DFT results

BaSrB₂S₅ in P1 by r2SCAN (remark: doubtful: the result may have an error that comes from the set-up or the analysis) → average distance between Sr and its 8 nearest neighbours 3.192 Å, average distance between Ba and its 8 nearest neighbours 3.186 Å